compound & symmetry & theory & remark & hole mass (harmonic mean over directions) [m_e] \\
\hline
RbTlO2 & R-3m & PBEsol & doubtful & 1.220 \\
CaAl2TiO6 & R3, #146 & r²SCAN+D3(BJ)-ATM & doubtful & 2.083 \\
AuCd2AlS4 & I-42m & r2SCAN & doubtful & 1.420 \\
ordered Hg0.5Cd0.5S0.75Te0.25 & R3m, #160 & HISS & doubtful: the gap is so narrow that the bands may be inverted & 0.152 \\